Within MACE-MPA-0 (machine-learned potential), MnRuSi4 in P4/mmm is found to have a wavenumber of the lowest-lying optical phonon at the Brillouin zone centre (negative if imaginary) of 94.87 cm⁻¹.
Within HSE06, Co3Pt2Al3 in R-3m (keeping the Co3Pt2Ni3 lattice) is found to have a net magnetic moment μ of 0.76 Bohr magnetons per atom.